{"formula": "Ca1 Cu4 Mg1", "sg": "F-43m", "xc": "r²SCAN", "field gradient Vzz (Ca) [×10²¹ V/m²]": 0.00, "field gradient Vzz (Mg) [×10²¹ V/m²]": 0.00, "field gradient Vzz (Cu) [×10²¹ V/m²]": -4.60, "field gradient's asymmetry (Cu)": 0.00, "quadrupole coupling size (Cu) [MHz]": 24.5, "highest NQR line (Cu) [MHz]": 12.2}
{"formula": "Cu2 O4 Ra1", "sg": "I4_1/a", "xc": "r²SCAN", "field gradient Vzz (O) [×10²¹ V/m²]": 12.1, "field gradient's asymmetry (O)": 1, "quadrupole coupling size (O) [MHz]": 7.50, "highest NQR line (O) [MHz]": 1.99}
{"formula": "Fr3(B12H12)Br", "sg": "R-3m", "xc": "r²SCAN", "field gradient Vzz (Fr) [×10²¹ V/m²]": -12.5, "field gradient's asymmetry (Fr)": 0.13, "field gradient Vzz (Br) [×10²¹ V/m²]": -0.73, "field gradient's asymmetry (Br)": 0.00, "quadrupole coupling size (Br) [MHz]": 5.42, "highest NQR line (Br) [MHz]": 2.71}
{"formula": "CaTaB4", "sg": "P6/mmm", "xc": "r²SCAN", "field gradient Vzz (Ca) [×10²¹ V/m²]": -2.35, "field gradient's asymmetry (Ca)": 0.00, "quadrupole coupling size (Ca) [MHz]": 2.32, "highest NQR line (Ca) [MHz]": 0.497, "field gradient Vzz (Ta) [×10²¹ V/m²]": 4.79, "field gradient's asymmetry (Ta)": 0.00}
{"formula": "Ag2HgSnSe2S2", "sg": "Fmm2", "xc": "r2SCAN+rVV10", "field gradient Vzz (S) [×10²¹ V/m²]": 9.91, "field gradient's asymmetry (S)": 0.54, "quadrupole coupling size (S) [MHz]": 16.6, "highest NQR line (S) [MHz]": 8.71}
{"formula": "Co3 O6 Tl1", "sg": "C2/m", "xc": "r2SCAN+U", "field gradient Vzz (Tl) [×10²¹ V/m²]": -22.7, "field gradient's asymmetry (Tl)": 0.36}
{"formula": "Ge4 Ir1 La2 Pd3", "sg": "P-4m2", "xc": "r²SCAN", "field gradient Vzz (La) [×10²¹ V/m²]": -2.33, "field gradient's asymmetry (La)": 0.68, "quadrupole coupling size (La) [MHz]": 11.6, "highest NQR line (La) [MHz]": 2.36}
{"formula": "xenotime-type scandium phosphate", "xc": "r²SCAN", "field gradient Vzz (O) [×10²¹ V/m²]": 8.83, "field gradient's asymmetry (O)": 0.31, "quadrupole coupling size (O) [MHz]": 5.46, "highest NQR line (O) [MHz]": 1.61}